Computed values

| Compound | Symmetry | Case | Theory | Remark | Result |
|---|---|---|---|---|---|
| IrRh | Pmmn | - | r2SCAN+rVV10 | - | electronic DOS in a window of about ±0.2 eV centered on the Fermi energy 1.038 states/eV per atom; direction-averaged Drude plasma frequency 8.929 eV; mean ρ0 × λ over crystal directions 4.294 10⁻¹⁶ Ω m² |
| Cs2Li2SeTe | P4mm | - | DFT-PBEsol | - | calculated density 4.340 g/cm3; average distance from each atom to its closest neighbor 3.041 Å; unit cell dimension a 4.808 Å; unit-cell edge length c 8.046 Å; Cs-site bond distance averaged over the first neighbor shell 3.800 Å |
| Bi2Cl2I3Br | P1 | - | r2SCAN+D3(BJ) | - | hole effective mass (harmonic mean over directions) 0.974 m₀ |
| ScZnAlO4 | Imma | - | DFT-r2SCAN | - | wavenumber of the lowest-lying optical phonon at the Brillouin zone centre (negative if imaginary) 138.8 cm-1; orientation-averaged phonon thermal conductivity at 300 K 15.25 W/m·K; orientation-averaged phonon thermal conductivity at 300 K for isotopically pure material 15.46 W/m·K |
| β-Al2TiO5 | Cmcm | uniaxially strained by +2% along [001] | vdW-DF-C09 | - | calculated bandgap 3.15 eV |
| Pd6Ge2Si | P-6 | - | SOGGA | - | formation enthalpy -0.67 eV atom⁻¹ |
| Li2B | R-3m | - | DFT-r2SCAN | - | cell volume per atom 14.6 Å³/atom |
| Sc4HfTiIr6 | C2/m | +0.5% biaxial strain in the (100) plane | DFT-HSE06 | - | calculated bandgap 0.00 eV |
| YScF6 | Fm-3m | - | RS-DDH | - | calculated minimum direct band gap 12.39 eV |
| Zr2AlIn | Pmmm | - | DFT-HSE06 | - | transverse acoustic velocity vT in polycrystalline form 3.005 km s⁻¹; Debye temperature ΘD from the average sound velocity 363.3 K |
| Lu4Ir2AgAuC2 | I4/mmm | - | DFT-HSE06 | doubtful: it includes the strain energy of another functional's geometry | formation enthalpy -0.70 eV atom⁻¹ |
| Al5PBi2Sb2 | R3m | (0001) in-plane biaxial strain of +1.6%, no out-of-plane cell relaxation | DFT (LDA) | - | energy difference ΔE with respect to the unstrained lattice 5.617 meV atom⁻¹; average in-plane stress (σxx + σyy)/2 (tensile > 0) 1.970 GPa |
| HgZnSe2 | R3m | - | LAK | - | cell volume per atom 27.4 Å³/atom |
| Nb5Ru | P4/mmm | - | rVV10 | - | formation enthalpy -0.15 eV atom⁻¹ |
| cristobalite-type PNO | I2_12_12_1 | -1% biaxial strain parallel to (010) | DFT-r2SCAN | - | cell volume per atom 12.1 Å³/atom |
| BaSnF6 | R-3m | uniaxially strained by +2% along [11-20] | PBEsol+D3 | - | cell volume per atom 15.1 Å³/atom |
| Fe9ZnCd2 | Cmmm | - | DFT-r2SCAN | doubtful: it includes the strain energy of another functional's geometry | E_mix (ref. Fe3Zn and Fe3Cd, both P4/mmm) 146.1 meV atom⁻¹ |
| Sn3GeS8 | P1 | - | DFT-r2SCAN | - | CBM effective mass 0.39 m₀ |
| HfPdGe | P-6m2 | - | PET-OMat-S (machine-learned potential) | - | G_VRH 66.82 GPa; modulus of elasticity (Hill average) 173.1 GPa; C11 261.5 GPa; C12 121.4 GPa; C13 82.10 GPa; C33 197.7 GPa |
| Sr2Zn4InGaGe2 | Amm2 | - | DFT-PBEsol | - | Debye temperature ΘD from the average sound velocity 296.7 K |
| CdHgZn2Te4 | Cm | - | DFT (LDA) | - | CBM effective mass 0.04 m₀ |
| CaYPt2 | C2 | - | DFT-r2SCAN | - | electronic DOS in a window of about ±0.4 eV centered on the Fermi energy 0.426 states/eV per atom |
| Sr2FeAgO6 | R-3 | - | WC | - | cell volume per atom 12.2 Å³/atom |
| Y3Lu3Ru4In2 | I4/mmm | - | DFT-PBEsol | - | bulk modulus K 98 GPa |